* 4H-SiC, vanadium-for-Si substitution neighboring a C-on-Si antisite, 4H polytype, charge 0, C1 symmetry, local vibrational mode: the 4th highest of 6, mostly of atoms other than the defect's C, in a phonon gap: r2SCAN (remark: its lab check passed, but had no case like this) harmonic frequency 689 cm^-1, ω_harm (¹²C → ¹³C at the defect's C) 687 cm^-1
* hydroxylated monoclinic HfO2(-111), with 2.3 terminal OH and 2.3 bridging OH per nm², band of the symmetric C-H stretch of CH3 bonded to In (2 modes per cell) at the reacting site after the step O-H* + InMe3 → O-InMe2* + CH4, 1.3 nm² cell: rev-vdW-DF2 (remark: such values missed their lab check in r2SCAN+rVV10; the product may have lower forms) mean harmonic wavenumber weighted by IR intensity 2944 cm^-1
* bare Ru(0001), band of the antisymmetric Si-C stretch of CH3 bonded to Ru and Si (one mode per cell) at the reacting site after the step SiHMe3 → SiMe3* + H*, 1.0 nm² cell: rev-vdW-DF2 (remark: such values missed their lab check in r2SCAN+rVV10; the product may have lower forms) harmonic vibrational frequency 601 cm^-1
* bare Ir(111), band of the Ir-O stretch of O bonded to Ir and Mo (one mode per cell) at the reacting site after the step MoO2Cl* → MoO2* + Cl* (earlier: MoO2Cl2 dissociates at its bond to Cl), 1.0 nm² cell: PBEsol (remark: such values missed their lab check in r2SCAN+rVV10; the product may have lower forms) harmonic vibrational frequency 374 cm^-1
* zinc-blende ZnS in F-43m, P on S's site, charge +3, C1 symmetry, further mode above the host's phonon bands: the highest of 3 calculated, largest on an S with 4 Zn as neighbours: r2SCAN (remark: the defect has a further local mode, which wasn't calculated; the cell may be too small) harmonic frequency 402 cm^-1
* NH₂/NH-terminated β-Si₃N₄(0001) (6.0 NH₂ nm⁻², 6.0 NH nm⁻²), band of the C-H stretch of CH3 bonded to N (one mode per cell) at the reacting site after the step N-Hf(NH2)(NEtMe)2* + NH3 → N-Hf(NH2)2(NEtMe)* + HNEtMe (earlier: Hf(NEtMe)4 binds at N-H and loses NEtMe as HNEtMe, then NH3 replaces the grafted group's NEtMe with NH2, releasing HNEtMe), 1.5 nm² cell: rev-vdW-DF2 (remark: such values missed their lab check in r2SCAN+rVV10; the product may have lower forms) harmonic vibrational frequency 2868 cm^-1
* amorphous SiO₂ with 4.1 OH/nm², band of the skeletal bend at N bonded to two C and Hf (mixed with the skeletal bend at Hf bonded to two N and two O; one mode per cell) at the reacting site before the step O-H* + (O)2Hf(NEtMe)2* → (O)3Hf(NEtMe)* + HNEtMe (earlier: Hf(NEtMe)4 binds at O-H and loses NEtMe as HNEtMe, then the grafted group loses NEtMe as HNEtMe to another O-H), 1.5 nm² cell: rev-vdW-DF2 (remark: such values missed their lab check in r2SCAN+rVV10; one small patch, and a learned potential made the glass) harmonic vibrational frequency 432 cm^-1
* bare Rh(111) surface, band of the Mo-O stretch of O bonded to Mo (one mode per cell) at the reacting site after the step MoO2Cl* → MoO2* + Cl* (earlier: MoO2Cl2 dissociates at its bond to Cl), 1.0 nm² cell: rev-vdW-DF2 (remark: such values missed their lab check in r2SCAN+rVV10; the product may have lower forms) harmonic vibrational frequency 944 cm^-1
* H-passivated Si(100)-2×1 surface made up of H–Si–Si–H dimers, band of the N-C stretch of CH2 bonded to C and N (mixed with the C-C stretch of CH3 bonded to C; the lower in wavenumber of 2 such; one mode per cell) at the reacting site after the step Si-H* + Hf(NEt2)4 → Si-Hf(NEt2)3* + HNEt2, 1.2 nm² cell: r2SCAN+rVV10 (remark: the product may have lower forms) harmonic vibrational frequency 873 cm^-1, harmonic wavenumber with deuterium substituted for hydrogen 732 cm^-1
* amorphous InGaZnO₄ with 6.9 OH/nm², band of the symmetric Ga-C stretch of CH3 bonded to Ga (one mode per cell) at the reacting site before the step O-GaMe2* + H2O → O-GaMe(OH)* + CH4 (earlier: GaMe3 binds at O-H and loses Me as CH4), 1.2 nm² cell: PBEsol (remark: such values missed their lab check in r2SCAN+rVV10; one small patch, and a learned potential made the glass; noisy force constants) harmonic vibrational frequency 527 cm^-1
* monoclinic ZrO2 in P21/c, Cl on O's site next to interstitial H, charge -1, at a 3-fold site of O, C1 symmetry, local vibrational mode: the 2nd highest of 3: HSE06 at r2SCAN's lattice vibrational wavenumber in the harmonic approximation using a cell with 72 sites and a single k point 1158 cm^-1
* ZrSiO₄ in I4₁/amd, no. 141, P–N defect pair (P_Si–N_O), charge -2, Cs symmetry, local vibrational mode: the 3rd highest of 3, in a phonon gap: RPBE at r2SCAN's lattice (remark: its lab check passed, but had no case like this) harmonic frequency 746 cm^-1
* wurtzite GaN in P6₃mc, no. 186, In–B defect pair (In_Ga–B_Ga), charge +1, C1 symmetry, local vibrational mode: the 9th highest of 9, in a phonon gap: r2SCAN (remark: its lab check passed, but had no case like this) harmonic frequency 412 cm^-1, harmonic vibrational frequency with the defect's ¹¹B replaced by ¹⁰B 416 cm^-1
* anatase TiO2 in I41/amd, vacancy of O next to interstitial H, charge +1, C2v symmetry, local vibrational mode: the 2nd highest of 2: r2SCAN (remark: the H fills the vacancy) harmonic frequency 1050 cm^-1, vibrational wavenumber in the harmonic approximation using a cell with 72 sites and a single k point 1053 cm^-1
* hydroxylated hexagonal La2O3(0001), with 10.0 OH per nm², band of the bend of OH bonded to two La (mixed with the bend of OH bonded to three La; the 2nd highest in wavenumber of 3 such; one mode per cell) at the reacting site before the step O-H* + MoO2Cl2 → O-MoO2Cl* + HCl, 1.2 nm² cell: rev-vdW-DF2 (remark: such values missed their lab check in r2SCAN+rVV10; one of several forms of this termination) harmonic vibrational frequency 628 cm^-1
* zincite (ZnO), Al-for-Zn substitution (Al_Zn), charge +1, C3v symmetry, local vibrational mode: the 3rd highest of 5, mostly of atoms other than the defect's Al: r2SCAN (remark: its lab check passed, but had no case like this) harmonic frequency 657 cm^-1
* Ge-I, Li–Ga defect pair (Liᵢ–Ga_Ge), at the measured lattice, charge 0, C3v symmetry, local vibrational mode: the 2nd highest of 2, 2-fold degenerate: r2SCAN harmonic frequency 367 cm^-1, vibrational wavenumber in the harmonic approximation using a cell with 64 sites and a single k point 370 cm^-1, ω_harm (⁶Li substituted for ⁷Li at the defect Li) 391 cm^-1
* bare Mo(110), band of the antisymmetric C-H stretch of CH3 bonded to In (2 modes per cell) at the reacting site after the step InMe3 → InMe2* + Me*, 1.1 nm² cell: rev-vdW-DF2 (remark: such values missed their lab check in r2SCAN+rVV10; the product may have lower forms) mean harmonic wavenumber weighted by IR intensity 3047 cm^-1
* zinc-blende SiGe in F-43m, no. 216, O–F defect pair (Oᵢ–Fᵢ), an ordered alloy, charge +1, Cs symmetry, local vibrational mode: the 3rd highest of 5, mainly a stretch of Ge-O: PBEsol at r2SCAN's lattice vibrational wavenumber in the harmonic approximation using a cell with 64 sites and a single k point 550 cm^-1
* zinc-blende InP in F-43m, Cd on In's site next to Si on In's site, charge 0, Cs symmetry, local vibrational mode: the 2nd highest of 8 found about its light atoms: RPBE at r2SCAN's lattice (remark: further local modes may be missing) vibrational wavenumber in the harmonic approximation using a cell with 64 sites and a single k point 412 cm^-1
* cubic GaAs, O–Be defect pair (O_As–Be_Ga), charge 0, C3v symmetry, local vibrational mode: the 3rd highest of 3, shared by the defect's O and Be: PBEsol at r2SCAN's lattice vibrational wavenumber in the harmonic approximation using a cell with 64 sites and a single k point 300 cm^-1
* bare Cu(111) surface, band of the bend of CH bonded to two C and Cu (the 7th highest in wavenumber of 8 such; 2 modes per cell) at the reacting site after the step RuCp2 → Ru(C5H5)* + C5H5*, 0.9 nm² cell: r2SCAN+rVV10 (remark: such values missed their lab check in r2SCAN+rVV10; the product may have lower forms) mean harmonic wavenumber weighted by IR intensity 741 cm^-1, harmonic wavenumber with deuterium substituted for hydrogen 534 cm^-1